Q: What does r2SCAN give for InCdCsTe₃ (Cmcm)?
A: The shear modulus G is 10 GPa and the elastic modulus is 26 GPa.

Experiment gives FeI2 (P-3m1) a formation enthalpy of -25 kcal/mol (298 K).
Q: What does r2SCAN+rVV10 give for FeI2 (P-3m1)?
A: The formation energy from the elements is -0.30 eV per atom.

Q: What does r2SCAN+U give for a neutral O vacancy in Mg3(AsO4)2 (Cmce)?
A: The total magnetic moment difference (cell with one vacancy minus perfect cell) is 0.00 μ_B.

Task: estimate the PBE0 result for Sn₇Ti₈ZnF₄₈ (Fm3̄m).
Answer: mass density 3.01 g/cm^3 and energy relative to competing phases 28 meV per atom